Computed values

When VB2O4 [C2/c] is calculated with HSE, the calculated least direct gap is 4.89 eV.

We ran r²SCAN on SnIrY [P-62m] and found that its shear modulus is 44.0 GPa, its Young's modulus is 119 GPa, its Poisson ratio is 0.35, its density is 10.5 g/cm³, its hydrostatic bulk modulus is 128 GPa and its universal anisotropy index is 1.4.

We ran r2SCAN+U on MnScIrO6 [P-31c] and found that its magnetisation is 0.12 T and its spin polarisation at Fermi level is 88 %.

We ran r²SCAN on YZrFe4Si4 [P4/mmm] and found that its colour CIELAB (L*) is 75, its colour CIELAB (a*) is 0.00, its colour CIELAB (b*) is 6 and its colour CIELAB (C*) is 6.